Computed values

solid Fe(tmeda)(hfac)2, molecular solid crystallizing in P21/c, primitive cell containing 4 formula units by rev-vdW-DF2 => average iron–oxygen bond length 2.031 angstrom, average iron–nitrogen bond length 2.224 angstrom, shortest intermolecular F···H distance 2.41 angstrom, closest approach of fluorine atoms in different molecules 2.91 angstrom, shortest intermolecular F···C distance 3.22 angstrom